First-principles data

lanthanum oxide (La₂O₃) [R-3c, #167]; r2SCAN; self-trapped hole (STH) binding energy 0.30 eV; ε_STH − ε_VBM 1.11 eV
MoIrPt7 [Fmm2]; r2SCAN; magnetic moment 0.00 μB/atom
AlSiS3 [C2/m]; optB86b-vdW; magnetic moment 0.00 μB/atom
SnTi₂Sr₄O₁₀ [Cmce, #64]; HSE06; atomic volume 12.9 Å3/atom
Pd₄LaB [P6/mmm, #191]; r2SCAN; volumetric mass density 9.62 g cm⁻³; energy above the lowest-energy combination of other phases -15 meV/atom; cohesive energy 5.09 eV/atom; total DOS at the Fermi energy 0.30 per eV per atom
(110)-oriented Ga₄ZnCo₅ surface [P4/mmm, #123], slab: large; r2SCAN; N adsorption energy (r2SCAN) -0.44 eV; O adsorption energy (r2SCAN) -0.27 eV; r2SCAN adsorption energy of N relative to that of O -0.17 eV
La3GaSe6 [Cmc21], (110) surface; r2SCAN+rVV10; ionisation energy 4.96 eV
Ga₂Mg₃BaGe₂O₁₀Cl₂ [P-1, #2]; HSE06 with spin-orbit coupling where it matters, at 300 K; density of states effective mass for electrons mde with the HSE06 hybrid functional 0.44 mₑ
(20-21)-oriented Al₃ReLu₂ surface [P6₃/mmc, #194]; r2SCAN; surface energy γ 1.79 J/m2
CdIBr [Pmmn, #59]; rev-vdW-DF2; magnetic moment 0.00 μB/atom
RbCu16Hg7Ge7PS32 [P-42m]; r2SCANh; atomic volume 20.0 Å3/atom
Th2Pt2PbSn [P-4m2]; r2SCAN+rVV10; modulus of rigidity 47 GPa; Young's modulus 124 GPa
pyrochlore V₂Lu₂O₇; r2SCAN+U; Young's modulus 263 GPa
Ga₄LaGe₂ [C2, #5]; r2SCAN; volumetric mass density 6.32 g cm⁻³; energy above the lowest-energy combination of other phases 84 meV/atom; cohesive energy 3.61 eV/atom; total DOS at the Fermi energy 0.37 per eV per atom
silicon monotelluride (SiTe) [P2₁/c, #14]; HSE06; calculated minimum direct band gap 0.64 eV
Al₂MgSi₂O₈ [Cmce, #64]; r2SCAN; calculated energy gap 5.56 eV
MgSrCs₂F₆ [Pm-3m, #221]; r2SCAN+rVV10; magnetic moment 0.00 μB/atom
Mg2RuH6 [Fm-3m]; r2SCAN+rVV10; E_f -0.41 eV/atom
Sc₃O [P-3m1, #164]; r2SCAN; atomic volume 20.3 Å3/atom
La₂Sr₂As₃ [R-3m, #166]; r2SCAN+rVV10; volumetric mass density 4.55 g cm⁻³; cohesive energy 4.56 eV/atom; total DOS at the Fermi energy 0.197 per eV per atom
V₇Gd₈O₂₄ [P-1, #2]; r2SCAN; site magnetic moment (max.) 6.84 μB
LiBTeO₅ [P2₁/c, #14]; an optimally tuned hybrid (PBE-based); optimally tuned short-range exact-exchange fraction 30.0 %; quadratic spread of the Wannier function used to tune the functional 0.82 Å²
BiSrBaLiSe [P4/nmm, #129]; r2SCAN; clamped-ion permittivity ε∞ computed with the r2SCAN functional 7.55
Zr₆RbO₁₂ [R-3, #148]; PBEsol; modulus of rigidity 46 GPa; Young's modulus 122 GPa